Calculated properties

TlErSe2 (R-3m), at 600 K by r2SCAN+rVV10 → frequency below which phonons contribute 50% of κ$_{L}$ 37 1/cm, frequency below which phonons contribute 90% of κ$_{L}$ 143 1/cm
Al$_{3}$B$_{4}$O$_{12}$Yb (R32, no. 155), at a temperature of 600 K by r2SCAN → frequency below which phonons contribute 50% of κ$_{L}$ 152 1/cm, frequency below which phonons contribute 90% of κ$_{L}$ 405 1/cm
MgMn2O4 (I41/a), at 300 K by r2SCAN+U → frequency below which phonons contribute 50% of κ$_{L}$ 80 1/cm, frequency below which phonons contribute 90% of κ$_{L}$ 200 1/cm
LaO$_{7}$TaY$_{2}$ (Cmcm, no. 63), at a temperature of 300 K by r2SCAN → frequency below which phonons contribute 50% of κ$_{L}$ 62 1/cm, frequency below which phonons contribute 90% of κ$_{L}$ 209 1/cm
In$_{2}$S$_{8}$Zn$_{5}$ (I$\bar{4}$m2, no. 119), at a temperature of 600 K by r2SCAN → frequency below which phonons contribute 50% of κ$_{L}$ 40 1/cm, frequency below which phonons contribute 90% of κ$_{L}$ 70 1/cm
fresnoite-type O$_{8}$Rb$_{2}$V$_{3}$, at a temperature of 300 K by r2SCAN+U → frequency below which phonons contribute 50% of κ$_{L}$ 152 1/cm, frequency below which phonons contribute 90% of κ$_{L}$ 374 1/cm
ClFeO$_{3}$Sr$_{2}$ (P4/nmm, no. 129), at a temperature of 600 K by r2SCAN+U → frequency below which phonons contribute 50% of κ$_{L}$ 70 1/cm, frequency below which phonons contribute 90% of κ$_{L}$ 356 1/cm
Be4TeO7 (F-43m), at 300 K by r2SCAN → frequency below which phonons contribute 50% of κ$_{L}$ 122 1/cm, frequency below which phonons contribute 90% of κ$_{L}$ 405 1/cm
FFeO (Pmn2$_{1}$, no. 31), at a temperature of 600 K by r2SCAN+U → frequency below which phonons contribute 50% of κ$_{L}$ 111 1/cm, frequency below which phonons contribute 90% of κ$_{L}$ 339 1/cm
Cu$_{3}$In$_{2}$O$_{16}$P$_{4}$ (P2$_{1}$/c, no. 14), at a temperature of 600 K by r2SCAN → frequency below which phonons contribute 50% of κ$_{L}$ 50 1/cm, frequency below which phonons contribute 90% of κ$_{L}$ 110 1/cm
Ba$_{3}$OTe$_{2}$ (Pnma, no. 62), at a temperature of 300 K by r2SCAN+rVV10 → frequency below which phonons contribute 50% of κ$_{L}$ 33 1/cm, frequency below which phonons contribute 90% of κ$_{L}$ 97 1/cm
LiNbO3-type O$_{3}$PbZn, at a temperature of 600 K by r2SCAN → frequency below which phonons contribute 50% of κ$_{L}$ 48 1/cm, frequency below which phonons contribute 90% of κ$_{L}$ 183 1/cm
BaLa$_{2}$N$_{6}$Ta$_{2}$ (I4/mmm, no. 139), at a temperature of 300 K by r2SCAN → frequency below which phonons contribute 50% of κ$_{L}$ 78 1/cm, frequency below which phonons contribute 90% of κ$_{L}$ 405 1/cm
BrCa$_{5}$O$_{12}$P$_{3}$ (P6$_{3}$/m, no. 176), at a temperature of 300 K by r2SCAN → frequency below which phonons contribute 50% of κ$_{L}$ 55 1/cm, frequency below which phonons contribute 90% of κ$_{L}$ 200 1/cm
LaO$_{6}$PdSb (P312, no. 149), at a temperature of 300 K by r2SCAN → frequency below which phonons contribute 50% of κ$_{L}$ 71 1/cm, frequency below which phonons contribute 90% of κ$_{L}$ 191 1/cm
NbS4 (C2/c), at 600 K by r2SCAN+rVV10 → frequency below which phonons contribute 50% of κ$_{L}$ 53 1/cm, frequency below which phonons contribute 90% of κ$_{L}$ 130 1/cm
CaNiO$_{6}$Si$_{2}$ clinopyroxene, at a temperature of 300 K by r2SCAN+U → frequency below which phonons contribute 50% of κ$_{L}$ 90 1/cm, frequency below which phonons contribute 90% of κ$_{L}$ 268 1/cm
DySe$_{2}$Tl (R$\bar{3}$m, no. 166), at a temperature of 300 K by r2SCAN+rVV10 → frequency below which phonons contribute 50% of κ$_{L}$ 37 1/cm, frequency below which phonons contribute 90% of κ$_{L}$ 143 1/cm
Nb$_{2}$Ni$_{4}$O$_{9}$ (Pbcn, no. 60), at a temperature of 600 K by r2SCAN+U → frequency below which phonons contribute 50% of κ$_{L}$ 66 1/cm, frequency below which phonons contribute 90% of κ$_{L}$ 158 1/cm
CuLaMgP$_{2}$ (P3m1, no. 156), at a temperature of 300 K by r2SCAN → frequency below which phonons contribute 50% of κ$_{L}$ 62 1/cm, frequency below which phonons contribute 90% of κ$_{L}$ 197 1/cm
Ba$_{2}$CuF$_{6}$ (Cmce, no. 64), at a temperature of 300 K by r2SCAN → frequency below which phonons contribute 50% of κ$_{L}$ 51 1/cm, frequency below which phonons contribute 90% of κ$_{L}$ 256 1/cm
Ag$_{2}$BaSe$_{4}$Sn (I222, no. 23), at a temperature of 300 K by r2SCAN+rVV10 → frequency below which phonons contribute 50% of κ$_{L}$ 23 1/cm, frequency below which phonons contribute 90% of κ$_{L}$ 82 1/cm
β-ClHfN, at a temperature of 600 K by r2SCAN+rVV10 → frequency below which phonons contribute 50% of κ$_{L}$ 72 1/cm, frequency below which phonons contribute 90% of κ$_{L}$ 182 1/cm
CaMnO$_{6}$Sb (P$\bar{3}$1c, no. 163), at a temperature of 600 K by r2SCAN+U → frequency below which phonons contribute 50% of κ$_{L}$ 66 1/cm, frequency below which phonons contribute 90% of κ$_{L}$ 152 1/cm